crystal & case & theory & remark & result \\
\hline
bare Cu(111) & ordered monolayer of the phosphonic acid C2H7O3P (R-PO(OH)2 → RPO3H* + ½ H2, R = ethyl) & rev-vdW-DF2 & not checked against measurements; a small difference, which magnifies errors & ΔE per added molecule (3.64 → 4.55 molecules/nm², ΔE < 0 favorable) -1.7 eV; ΔE per added molecule (4.55 → 5.21 molecules/nm², ΔE < 0 favorable) -0.6 eV \\
clean monoclinic HfO$_{2}$(001) & ordered monolayer of the thiol C8H18S (R-SH → RS* + H*, R = octyl, H* on a surface anion) & optB88-vdW on rev-vdW-DF2 geometries & not checked against measurements; a small difference, which magnifies errors; at one density or more, includes a rearrangement of the surface & ΔE per added molecule (2.53 → 3.79 molecules/nm², ΔE < 0 favorable) -2.4 eV \\